Calculated properties

F6O4PbZr3 (space group Fm-3m), neutral V_Zr defect, supercell of 28 atoms by PBE => net spin moment of the cell 2 μB, largest spin moment on one atom 0.830 μB
LiS2Sc (space group R-3m), Sb_S defect, substituted fraction x = 1/14 by PBE => net spin moment of the cell 0.932 μB, largest spin moment on one atom 0.235 μB
CdSSeZn (space group P3m1), Cu_Zn defect, substituted fraction x = 1/9 by HSE06 (remark: doubtful) => net spin moment of the cell 1 μB, largest spin moment on one atom 0.153 μB
N2ScY (space group C2/m), C_N defect (next to 3 Sc and 3 Y), with 8.33% carbon by LAK (remark: doubtful: the moment doesn't fit the electron count, so bands are partly filled on this k-mesh) => net spin moment of the cell 0.865 μB, largest spin moment on one atom 0.246 μB
AlGaLaO6Y (space group R3), Cd_Al defect, substituted fraction x = 1/4 by r2SCAN => net spin moment of the cell 1 μB, largest spin moment on one atom 0.085 μB
O15Sr5Ti4Zr (space group R-3m), neutral V_Ti defect (site 2 of 2), supercell of 25 atoms by PBEsol => net spin moment of the cell 3.998 μB, largest spin moment on one atom 0.450 μB
xenotime YPO4 (space group I41/amd), N substituting for O, 1 in 24 by PBEsol => net spin moment of the cell 1 μB, largest spin moment on one atom 0.447 μB
carbon, B_C defect in a sheet, with 3.12% boron by r2SCAN (remark: doubtful) => net spin moment of the cell 0.500 μB, largest spin moment on one atom 0.038 μB
O4SiSn (space group I-4), Ag_Si defect, substituted fraction x = 1/5 by PBEsol => net spin moment of the cell 1 μB, largest spin moment on one atom 0.157 μB
CdCr2S4 (space group I41/amd), Ga substituting for Cd, 1 in 4 by PBEsol+U (remark: doubtful: the moment doesn't fit the electron count, so bands are partly filled on this k-mesh) => net spin moment of the cell 24.89 μB, largest spin moment on one atom 3.311 μB
Bi2Te2Se, neutral Bi-on-Te antisite in a sheet, under -1% of biaxial strain in its plane, 35-atom cell by PBEsol (remark: doubtful) => net spin moment of the cell 1 μB, largest spin moment on one atom 0.138 μB
Hf2GeSiO8 (space group I-4), neutral Hf vacancy (site 2 of 2), 24-atom cell by PW91 => net spin moment of the cell 4 μB, largest spin moment on one atom 0.614 μB
tungstic oxide (space group P4/mmm), neutral V_O defect (site 2 of 2), (001)-oriented, in-plane biaxial strain of -1%, supercell size 32 atoms by PBE (remark: doubtful) => net spin moment of the cell 0.378 μB, largest spin moment on one atom 0.071 μB
cadmium zirconate (space group R3c), Nb_Zr defect, substituted fraction x = 1/6 by PBEsol (remark: doubtful) => net spin moment of the cell 0.304 μB, largest spin moment on one atom 0.161 μB
monoclinic iron(III) phosphate (space group P2_1/c), Co_Fe defect, substituted fraction x = 1/4 by PBEsol => net spin moment of the cell 19 μB, largest spin moment on one atom 3.997 μB
HfO4Sn (space group Cmmm), Al_Sn defect, doped at 1 in 4, biaxially strained by +1.6% in the (100) plane (tetragonal {110}) by PBE (remark: doubtful) => net spin moment of the cell 0.183 μB, largest spin moment on one atom 0.017 μB
zinc diselenite (space group Pbcn), N_O defect (site 1 of 3), substituted fraction x = 1/20 by PBEsol => net spin moment of the cell 0.992 μB, largest spin moment on one atom 0.334 μB
wurtzite cadmium(II) telluride (space group P6_3mc), Mn_Cd defect, biaxial ε∥ = +1.6% on (0001), 25% Mn by PBEsol => net spin moment of the cell 5 μB, largest spin moment on one atom 4.273 μB
potassium palladium(II) chloride (space group P4/mmm), neutral V_Cl defect, (001)-oriented, in-plane biaxial strain of +0.75%, supercell size 28 atoms by LDA => net spin moment of the cell 0.998 μB, largest spin moment on one atom 0.566 μB
Cs4FHI2 (space group Cmmm), O_F defect, substituted fraction x = 1/4 by PBE => net spin moment of the cell 1 μB
HfGe2SiO8 (space group Cmmm), N substituting for O (next to 2 Ge and 1 Hf), 6.25% N by PBEsol => net spin moment of the cell 1 μB
AlN2OTa (space group Cc), neutral V_N defect (next to 1 Al and 2 Ta), supercell of 40 atoms by PBE => net spin moment of the cell 1 μB, largest spin moment on one atom 0.085 μB
BiSbTe3, neutral Bi vacancy in a sheet, 20-atom cell by LDA (remark: doubtful: the moment doesn't fit the electron count, so bands are partly filled on this k-mesh) => net spin moment of the cell 0.753 μB, largest spin moment on one atom 0.117 μB
Ba3S5Sn (space group I4/mcm), neutral V_Ba defect (8-fold site), supercell of 36 atoms by PBEsol (remark: doubtful: the moment doesn't fit the electron count, so bands are partly filled on this k-mesh) => net spin moment of the cell 1.749 μB, largest spin moment on one atom 0.228 μB
GeO4Si (space group Cmmm), N_O defect (next to 1 Ge and 2 Si), biaxial ε∥ = +2% on (001) ≡ {001}_tet, 6.25% N by AM05 => net spin moment of the cell 1 μB, largest spin moment on one atom 0.779 μB
S3SeW2 (space group P3m1), neutral S_W defect (next to 6 S), supercell of 24 atoms by r2SCAN+D3(BJ) (remark: doubtful: the moment doesn't fit the electron count, so bands are partly filled on this k-mesh) => net spin moment of the cell 1.126 μB, largest spin moment on one atom 0.181 μB
PS3Sn (space group Pc), neutral S_P defect (site 2 of 2), supercell of 40 atoms by r2SCAN => net spin moment of the cell 1 μB, largest spin moment on one atom 0.397 μB
MgO2Zn (space group P3m1), Ag_Mg defect (site 3 of 3), with 11.1% silver by PBE => net spin moment of the cell 0.995 μB, largest spin moment on one atom 0.299 μB
CoF4Ni (space group Cmmm), Cr_Co defect, substituted fraction x = 1/4 by PBE => net spin moment of the cell 4.571 μB
NaScNCl (space group R3m), neutral N vacancy, 52-atom cell by r2SCAN => net spin moment of the cell 1 μB, largest spin moment on one atom 0.096 μB
tetragonal hafnium dioxide, F_O defect, with 25% fluorine by PBEsol (remark: doubtful) => net spin moment of the cell 0.000 μB, largest spin moment on one atom 0.000 μB
SSe5Sn3, P_Se defect (site 4 of 5) in a sheet, substituted fraction x = 1/15 by HSE06 (remark: doubtful) => net spin moment of the cell 1 μB